crystal & case & method & remark & result \\
\hline
reaction Cu(CH3N(CH3)CH2C(CH3)O)(dmap)* → Cu(dmap)* + CH3N(CH3)CH2C(CH3)O* on Cu(111) & dmap: 1-dimethylamino-2-propoxide & harmonic transition-state theory on rev-vdW-DF2 & this method missed its lab check on barriers; no saddle was found on the path & log10 of the forward rate constant in s⁻¹ (200 °C) 11.6; log10 of the forward rate constant in s⁻¹ (300 °C) 11.9; log10 of the forward rate constant in s⁻¹ (400 °C) 12.1; log10 of the backward rate constant in s⁻¹ (300 °C, per site at unit coverages) 13.1 \\
surface reaction NH₃(ads) + O(ads) → NH₂(ads) + OH(ads) on Co/Si-terminated CoSi₂(110) & - & harmonic transition-state theory on optB88-vdW//rev-vdW-DF2 & the same calculation in rev-vdW-DF2 missed its lab check on barriers; the saddle has no imaginary mode on a rigid slab & log10 of the forward rate constant in s⁻¹ (200 °C, per site at unit coverages) 3.7; log10 of the forward rate constant in s⁻¹ (300 °C, per site at unit coverages) 5.2; log10 of the forward rate constant in s⁻¹ (400 °C, per site at unit coverages) 6.3; log10 of the backward rate constant in s⁻¹ (300 °C, per site at unit coverages) 8.6 \\
the reaction IrCp(CO)2* → Ir(cyclo[CCHCHCHCH])(CO)2* + H* on Ir(211) & - & harmonic transition-state theory on optB88-vdW//rev-vdW-DF2 & the same calculation in rev-vdW-DF2 missed its lab check on barriers; a pose with a barely broken bond is lower; it probably has a faster way to split & log10 of the forward rate constant in s⁻¹ (200 °C) 7.7; log10 of the forward rate constant in s⁻¹ (300 °C) 8.8; log10 of the forward rate constant in s⁻¹ (400 °C) 9.6 \\
CH₃CCCCH* + O* → CH₂CCCCH* + OH* on Mo(110) & - & harmonic transition-state theory on optB88-vdW//rev-vdW-DF2 & the same calculation in rev-vdW-DF2 missed its lab check on barriers & log10 of the forward rate constant in s⁻¹ (200 °C, per site at unit coverages) -3.5; log10 of the forward rate constant in s⁻¹ (300 °C, per site at unit coverages) -0.6; log10 of the forward rate constant in s⁻¹ (400 °C, per site at unit coverages) 1.4; log10 of the backward rate constant in s⁻¹ (300 °C, per site at unit coverages) 9.5 \\
the reaction cyclo[C(CF3)CHC(CF3)OSiHO]* → SiHOC(CF3)(CHC(CF3)(O))* on Rh(111) & - & harmonic transition-state theory on rev-vdW-DF2 & this method missed its lab check on barriers & log10 of the forward rate constant in s⁻¹ (200 °C) 7.9; log10 of the forward rate constant in s⁻¹ (300 °C) 8.8; log10 of the forward rate constant in s⁻¹ (400 °C) 9.4; log10 of the backward rate constant in s⁻¹ (300 °C) 11.7 \\
the reaction CHOH* → CH* + OH* on Si-terminated hexagonal MoSi2(10-11) & - & harmonic transition-state theory on rev-vdW-DF2 & this method missed its lab check on barriers & log10 of the forward rate constant in s⁻¹ (200 °C) 9.4; log10 of the forward rate constant in s⁻¹ (300 °C) 10.0; log10 of the forward rate constant in s⁻¹ (400 °C) 10.4; log10 of the backward rate constant in s⁻¹ (300 °C, per site at unit coverages) -3.3 \\
surface reaction Al(C₂H₅)₃Cl* + Rh(PF₃)₂* ⟶ Al(C₂H₅)₂Cl* + Rh(C₂H₅)(PF₃)₂* on the Al/Rh-terminated RhAl(110) slab & - & harmonic transition-state theory on RPBE//rev-vdW-DF2 & only an estimate, as no saddle converged; further bonds break past the saddle & log10 of the forward rate constant in s⁻¹ (200 °C, per site at unit coverages) -0.1; log10 of the forward rate constant in s⁻¹ (300 °C, per site at unit coverages) 2.1; log10 of the forward rate constant in s⁻¹ (400 °C, per site at unit coverages) 3.6; log10 of the backward rate constant in s⁻¹ (300 °C, per site at unit coverages) 2.8 \\
the reaction Co(Me-amd)* → Co* + Me-amd* on Al/Co-terminated CoAl(110) & Me-amd: N,N'-dimethylacetamidinate & harmonic transition-state theory on optB88-vdW//rev-vdW-DF2 & the same calculation in rev-vdW-DF2 missed its lab check on barriers; the program warned about an electronic state & log10 of the forward rate constant in s⁻¹ (200 °C) 11.0; log10 of the forward rate constant in s⁻¹ (300 °C) 11.4; log10 of the forward rate constant in s⁻¹ (400 °C) 11.6; log10 of the backward rate constant in s⁻¹ (300 °C, per site at unit coverages) 8.9 \\
reaction W((CH3)3CN)2(N(CH3)2)2* → W(CH3C(CH2)(CH3)N)((CH3)3CN)(N(CH3)2)2* + H* on Si-terminated tetragonal WSi2(112) & - & harmonic transition-state theory on RPBE//rev-vdW-DF2 & - & log10 of the forward rate constant in s⁻¹ (200 °C) -5.2; log10 of the forward rate constant in s⁻¹ (300 °C) -2.1; log10 of the forward rate constant in s⁻¹ (400 °C) 0.1; log10 of the backward rate constant in s⁻¹ (300 °C, per site at unit coverages) -3.4; log10 of the reaction probability per collision from the gas (300 °C) -25.8 \\
RuO₄* → RuO₃* + O* on Ru(0001) precovered with 5.9 NH/nm² & in-plane cell area 1.02 nm² & harmonic transition-state theory on RPBE//rev-vdW-DF2 & an adsorbed state may be short-lived; may be too fast, as any rise to the separated fragments isn't counted & log10 of the forward rate constant in s⁻¹ (200 °C) 12.4; log10 of the forward rate constant in s⁻¹ (300 °C) 12.5; log10 of the forward rate constant in s⁻¹ (400 °C) 12.5 \\
dissociation of adsorbed CH₃CNCH₃ into CH₃NCCH₂* and H* on Al-terminated RuAl(100) & - & harmonic transition-state theory on optB88-vdW//rev-vdW-DF2 & the same calculation in rev-vdW-DF2 missed its lab check on barriers & log10 of the forward rate constant in s⁻¹ (200 °C) -0.5; log10 of the forward rate constant in s⁻¹ (300 °C) 1.7; log10 of the forward rate constant in s⁻¹ (400 °C) 3.3; log10 of the backward rate constant in s⁻¹ (300 °C, per site at unit coverages) 3.0 \\
reaction CH2C* → CH2* + C* on Si-terminated HfSi(210) (axes b < c < a) & - & harmonic transition-state theory on rev-vdW-DF2 & this method missed its lab check on barriers & log10 of the forward rate constant in s⁻¹ (200 °C) -8.2; log10 of the forward rate constant in s⁻¹ (300 °C) -4.5; log10 of the forward rate constant in s⁻¹ (400 °C) -1.9 \\
dissociation of adsorbed CH₃CHCH₃ into CH₃CHCH₂* and H* on Al-terminated Al₃Ti(110) & - & harmonic transition-state theory on RPBE//rev-vdW-DF2 & - & log10 of the forward rate constant in s⁻¹ (200 °C) -0.5; log10 of the forward rate constant in s⁻¹ (300 °C) 1.9; log10 of the forward rate constant in s⁻¹ (400 °C) 3.5; log10 of the backward rate constant in s⁻¹ (300 °C, per site at unit coverages) 9.1 \\
reaction Si₂H₆* + Cl* → SiH₃SiH₂* + HCl* on Si-terminated Mo₃Si(110) & - & harmonic transition-state theory on rev-vdW-DF2 & this method missed its lab check on barriers; an adsorbate has partly split & log10 of the forward rate constant in s⁻¹ (200 °C, per site at unit coverages) 8.5; log10 of the forward rate constant in s⁻¹ (300 °C, per site at unit coverages) 9.2; log10 of the forward rate constant in s⁻¹ (400 °C, per site at unit coverages) 9.7; log10 of the backward rate constant in s⁻¹ (300 °C, per site at unit coverages) 12.2 \\
NH₃_ads + Cl_ads → NH₂_ads + HCl_ads over IrSi(011) with Si termination (cell axes b < a < c) & - & harmonic transition-state theory on optB88-vdW//rev-vdW-DF2 & the same calculation in rev-vdW-DF2 missed its lab check on barriers & log10 of the forward rate constant in s⁻¹ (200 °C, per site at unit coverages) 1.3; log10 of the forward rate constant in s⁻¹ (300 °C, per site at unit coverages) 3.6; log10 of the forward rate constant in s⁻¹ (400 °C, per site at unit coverages) 5.2; log10 of the backward rate constant in s⁻¹ (300 °C, per site at unit coverages) 12.5 \\
Me-amd* + SiCl* formation from SiClN(C(CH₃)(NCH₃))(CH₃)* on (111)-oriented, Ni/Si-terminated NiSi & Me-amd: N,N'-dimethylacetamidinate & harmonic transition-state theory on RPBE//rev-vdW-DF2 & no saddle, as the path falls straight to the products & log10 of the forward rate constant in s⁻¹ (200 °C) 13.0; log10 of the forward rate constant in s⁻¹ (300 °C) 13.1; log10 of the forward rate constant in s⁻¹ (400 °C) 13.1; log10 of the backward rate constant in s⁻¹ (300 °C, per site at unit coverages) 2.1 \\
surface reaction Ta(CH₃)₂_ads → Ta(CH₃)_ads + CH₃_ads on TaSi₂(101̄2), Si termination & - & harmonic transition-state theory on optB88-vdW//rev-vdW-DF2 & the same calculation in rev-vdW-DF2 missed its lab check on barriers & log10 of the forward rate constant in s⁻¹ (200 °C) 10.3; log10 of the forward rate constant in s⁻¹ (300 °C) 10.7; log10 of the forward rate constant in s⁻¹ (400 °C) 11.0; log10 of the backward rate constant in s⁻¹ (300 °C, per site at unit coverages) 6.4 \\
the reaction Al(N(CH3)2)2Br* → Al(N(CH3)2)Br* + N(CH3)2* on Al-terminated Al3Ta(110) & - & harmonic transition-state theory on optB88-vdW//rev-vdW-DF2 & the same calculation in rev-vdW-DF2 missed its lab check on barriers & log10 of the forward rate constant in s⁻¹ (200 °C) 2.9; log10 of the forward rate constant in s⁻¹ (300 °C) 4.7; log10 of the forward rate constant in s⁻¹ (400 °C) 6.0; log10 of the backward rate constant in s⁻¹ (300 °C, per site at unit coverages) 7.2; log10 of the reaction probability per collision from the gas (300 °C) 0.0 \\
fragmentation of CH₂C* into surface-bound CH₂ and C on the silicon/titanium-terminated (131) plane of C54 TiSi₂ (unit cell with a < b < c) & - & harmonic transition-state theory on RPBE//rev-vdW-DF2 & - & log10 of the forward rate constant in s⁻¹ (200 °C) -4.9; log10 of the forward rate constant in s⁻¹ (300 °C) -1.7; log10 of the forward rate constant in s⁻¹ (400 °C) 0.5 \\
the reaction TiCl4* + H* → TiCl3* + HCl* on Si-terminated TiSi(210) (axes b < c < a) & - & harmonic transition-state theory on optB88-vdW//rev-vdW-DF2 & the same calculation in rev-vdW-DF2 missed its lab check on barriers & log10 of the forward rate constant in s⁻¹ (200 °C, per site at unit coverages) -2.0; log10 of the forward rate constant in s⁻¹ (300 °C, per site at unit coverages) 0.7; log10 of the forward rate constant in s⁻¹ (400 °C, per site at unit coverages) 2.6; log10 of the backward rate constant in s⁻¹ (300 °C, per site at unit coverages) 9.3 \\
elementary step MoO(H₂O)(NH)* → MoO(NH)* + H₂O* on the Mo/N termination of β-Mo₂N(001) & - & harmonic transition-state theory on r²SCAN+rVV10//rev-vdW-DF2 & the same calculation in rev-vdW-DF2 missed its lab check on barriers & log10 of the forward rate constant in s⁻¹ (200 °C) 6.0; log10 of the forward rate constant in s⁻¹ (300 °C) 7.3; log10 of the forward rate constant in s⁻¹ (400 °C) 8.3; log10 of the backward rate constant in s⁻¹ (300 °C, per site at unit coverages) 6.8 \\
reaction Pt(CH2)(CH3)(cod)* → Pt(CH3)(cod)* + CH2* on Si-terminated PtSi(011) (axes b < a < c) & cod: 1,5-cyclooctadiene & harmonic transition-state theory on optB88-vdW//rev-vdW-DF2 & the same calculation in rev-vdW-DF2 missed its lab check on barriers & log10 of the forward rate constant in s⁻¹ (200 °C) 3.5; log10 of the forward rate constant in s⁻¹ (300 °C) 5.3; log10 of the forward rate constant in s⁻¹ (400 °C) 6.5; log10 of the backward rate constant in s⁻¹ (300 °C, per site at unit coverages) 6.9 \\
reaction Nb(N(CH3)2)5* → Nb(CH3NCH2)(N(CH3)2)4* + H* on Si-terminated NbSi2(10-12) & - & harmonic transition-state theory on rev-vdW-DF2 & this method missed its lab check on barriers & log10 of the forward rate constant in s⁻¹ (200 °C) 11.5; log10 of the forward rate constant in s⁻¹ (300 °C) 11.9; log10 of the forward rate constant in s⁻¹ (400 °C) 12.1; log10 of the backward rate constant in s⁻¹ (300 °C, per site at unit coverages) 7.8; log10 of the reaction probability per collision from the gas (300 °C) 0.0 \\
surface reaction Al(CH₃)₂ClI_ads + Cu_ads → Al(CH₃)ClI_ads + Cu(CH₃)_ads on Al-terminated θ-CuAl₂(001) & - & harmonic transition-state theory on rev-vdW-DF2 & this method missed its lab check on barriers; the surface itself rearranges; the path may rise further; only an estimate, as no saddle converged & log10 of the forward rate constant in s⁻¹ (200 °C, per site at unit coverages) 7.5; log10 of the forward rate constant in s⁻¹ (300 °C, per site at unit coverages) 8.3; log10 of the forward rate constant in s⁻¹ (400 °C, per site at unit coverages) 8.9 \\
Me-amd* + SiI* formation from SiIN(C(CH₃)(NCH₃))(CH₃)* on (100)-oriented, Co/Si-terminated CoSi & Me-amd: N,N'-dimethylacetamidinate & harmonic transition-state theory on RPBE//rev-vdW-DF2 & an adsorbate has partly split; close to its periodic image, so may depend on the cell's size & log10 of the forward rate constant in s⁻¹ (200 °C) 9.2; log10 of the forward rate constant in s⁻¹ (300 °C) 9.7; log10 of the forward rate constant in s⁻¹ (400 °C) 10.1 \\
surface reaction AlH₂F* → AlH₂* + F* on the Al-terminated γ-TiAl(110) surface & - & harmonic transition-state theory on rev-vdW-DF2 & this method missed its lab check on barriers; a bond is so stretched that an adsorbate may be little more than its pieces & log10 of the forward rate constant in s⁻¹ (200 °C) 6.8; log10 of the forward rate constant in s⁻¹ (300 °C) 7.9; log10 of the forward rate constant in s⁻¹ (400 °C) 8.7 \\
reaction Hf(HI)N* → HfN* + HI* on Hf/N-terminated HfN(100) & - & harmonic transition-state theory on optB88-vdW//rev-vdW-DF2 & the same calculation in rev-vdW-DF2 missed its lab check on barriers; the program warned about an electronic state; freeing the products takes more than this barrier; the saddle is mainly another motion than the bond's breaking; a reactant or product has no intact minimum & log10 of the forward rate constant in s⁻¹ (200 °C) 9.2; log10 of the forward rate constant in s⁻¹ (300 °C) 9.7; log10 of the forward rate constant in s⁻¹ (400 °C) 10.1 \\
CHNH₂* dissociation to CHNH* + H* on the TiN(100) surface exposing both N and Ti & - & harmonic transition-state theory on RPBE//rev-vdW-DF2 & the barrier may be too low, as DFT didn't follow the whole path & log10 of the forward rate constant in s⁻¹ (200 °C) 7.4; log10 of the forward rate constant in s⁻¹ (300 °C) 8.6; log10 of the forward rate constant in s⁻¹ (400 °C) 9.5; log10 of the backward rate constant in s⁻¹ (300 °C, per site at unit coverages) 6.6 \\
reaction Al(N(CH3)2)2(iPr-amd)* → Al(N(CH3)2)(iPr-amd)* + N(CH3)2* on Al/Ni-terminated NiAl(110) & iPr-amd: N,N'-diisopropylacetamidinate & harmonic transition-state theory on r²SCAN+rVV10//rev-vdW-DF2 & the same calculation in rev-vdW-DF2 missed its lab check on barriers & log10 of the forward rate constant in s⁻¹ (200 °C) 8.9; log10 of the forward rate constant in s⁻¹ (300 °C) 9.5; log10 of the forward rate constant in s⁻¹ (400 °C) 9.9; log10 of the backward rate constant in s⁻¹ (300 °C, per site at unit coverages) 5.6; log10 of the reaction probability per collision from the gas (300 °C) 0.0 \\
the reaction CH3NCCH2* → CH3N* + CH2C* on Al/Sc-terminated Al3Sc(111) & - & harmonic transition-state theory on rev-vdW-DF2 & this method missed its lab check on barriers & log10 of the forward rate constant in s⁻¹ (200 °C) 3.5; log10 of the forward rate constant in s⁻¹ (300 °C) 5.2; log10 of the forward rate constant in s⁻¹ (400 °C) 6.5; log10 of the backward rate constant in s⁻¹ (300 °C, per site at unit coverages) -0.3; log10 of the reaction probability per collision from the gas (300 °C) 0.0 \\
the reaction IrF2* → IrF* + F* on Al/Ir-terminated IrAl(110) & - & harmonic transition-state theory on RPBE//rev-vdW-DF2 & the surface itself rearranges & log10 of the forward rate constant in s⁻¹ (200 °C) 8.2; log10 of the forward rate constant in s⁻¹ (300 °C) 9.1; log10 of the forward rate constant in s⁻¹ (400 °C) 9.7; log10 of the backward rate constant in s⁻¹ (300 °C, per site at unit coverages) 2.4 \\
reaction CoCp2* → Co(cyclo[CCHCHCHCH])(Cp)* + H* on Co(0001) & - & harmonic transition-state theory on optB88-vdW//rev-vdW-DF2 & the same calculation in rev-vdW-DF2 missed its lab check on barriers; it probably has a faster way to split & log10 of the forward rate constant in s⁻¹ (200 °C) 9.7; log10 of the forward rate constant in s⁻¹ (300 °C) 10.2; log10 of the forward rate constant in s⁻¹ (400 °C) 10.5; log10 of the backward rate constant in s⁻¹ (300 °C, per site at unit coverages) -3.1; log10 of the reaction probability per collision from the gas (300 °C) 0.0 \\